Calculated properties

- surface reaction CH2CHCH2* + O* ⟶ CH2CHCH* + OH* on the Ir(111) slab: harmonic transition-state theory on optB88-vdW//rev-vdW-DF2 (remark: the same calculation in rev-vdW-DF2 missed its lab check on barriers; a lower path, on which other bonds change too, may exist) log10(k_f/s⁻¹) at 200 °C, per site at unit coverages -1.1, log10(k_f/s⁻¹) at 300 °C, per site at unit coverages 1.3, log10(k_f/s⁻¹) at 400 °C, per site at unit coverages 3.0, log10 of the site-normalized backward rate constant in s⁻¹ at unit coverages, 300 °C 3.6
- Si-O bond-breaking step in wet etching of Ti silicate by aqueous HF plus H3O⁺ (cluster model Si(OH)3-OTi(OH)3), associative mechanism, 3 additional explicit waters, preformed etchant complex at 1 mol/L: ωB97M-V/C-PCM//B3LYP-D4 (remark: this method missed its lab check; includes the metal's uptake of water; the metal may hold too few waters; forms with a further bridge, which can be much lower, were left out) relative Gibbs energy of the pre-reactive complex (25 °C, separated reactants as zero) 18.0 kJ mol⁻¹, G(TS1) − G(separated reactants) for Si–F formation at 25 °C 46.5 kJ mol⁻¹, relative Gibbs energy of intermediate 1 (adduct, 25 °C, separated reactants = 0) 16.4 kJ mol⁻¹, G(TS2) − G(separated reactants) for H transfer at 25 °C 17.6 kJ mol⁻¹, G(INT2, adduct) − G(separated reactants) at 25 °C 8.1 kJ mol⁻¹, Gibbs free energy of TS3 (H transfer) relative to the separated reactants at 25 °C 43.0 kJ mol⁻¹